First-principles data

Sn2P2O7 [P-1] by r²SCAN+rVV10 => density of states effective mass for electrons 1.0 m₀, effective conduction band density of states (300 K) 2.5e+19 cm⁻³, gap to the next-higher conduction band 0.98 eV, hole effective mass mp* 1.3 m₀, effective hole mass for density of states calculations 1.6 m₀, effective density of states for holes at T = 300 K 5.2e+19 cm⁻³
Rb2MgH2F2 [I4/mmm] by r2SCAN => density of states effective mass for electrons 0.50 m₀, effective conduction band density of states (300 K) 8.8e+18 cm⁻³, gap to the next-higher conduction band 1.90 eV, hole effective mass mp* 1.6 m₀, effective hole mass for density of states calculations 2.9 m₀, effective density of states for holes at T = 300 K 1.2e+20 cm⁻³
SnHF5 [C2/c] by r²SCAN+rVV10 => density of states effective mass for electrons 0.67 m₀, effective conduction band density of states (300 K) 1.4e+19 cm⁻³, gap to the next-higher conduction band 2.48 eV, hole effective mass mp* 10 m₀, effective hole mass for density of states calculations 15 m₀, effective density of states for holes at T = 300 K 1.4e+21 cm⁻³
AmCdBa2O6 [Fm-3m] by r2SCAN => density of states effective mass for electrons 18 m₀, effective conduction band density of states (300 K) 1.9e+21 cm⁻³, splitting between the lowest CB and the next like-spin CB 0.72 eV, hole effective mass mp* 5.9 m₀, effective hole mass for density of states calculations 7.0 m₀, effective density of states for holes at T = 300 K 4.7e+20 cm⁻³
AgTlNa2Cl6 [R3] by r²SCAN+rVV10 => density of states effective mass for electrons 0.62 m₀, effective conduction band density of states (300 K) 1.2e+19 cm⁻³, gap to the next-higher conduction band 4.19 eV, hole effective mass mp* 2.2 m₀, effective hole mass for density of states calculations 6.6 m₀, effective density of states for holes at T = 300 K 4.3e+20 cm⁻³
BiFrF6 [R-3] by r2SCAN => density of states effective mass for electrons 1.2 m₀, effective conduction band density of states (300 K) 3.2e+19 cm⁻³, hole effective mass mp* 7.8 m₀, effective hole mass for density of states calculations 16 m₀, effective density of states for holes at T = 300 K 1.6e+21 cm⁻³, E(VB) − E(VB−1) 0.00 eV
NiAgNa2Br6 [P1] by r²SCAN+U+rVV10 => density of states effective mass for electrons 2.2 m₀, effective conduction band density of states (300 K) 8.3e+19 cm⁻³, splitting between the lowest CB and the next like-spin CB 1.86 eV, hole effective mass mp* 2.8 m₀, effective hole mass for density of states calculations 4.0 m₀, effective density of states for holes at T = 300 K 2e+20 cm⁻³
PaBa2RbO5 [Immm] by r2SCAN => density of states effective mass for electrons 2.3 m₀, effective conduction band density of states (300 K) 9e+19 cm⁻³, gap to the next-higher conduction band 0.46 eV, hole effective mass mp* 1.9 m₀, effective hole mass for density of states calculations 1.8 m₀, effective density of states for holes at T = 300 K 6.3e+19 cm⁻³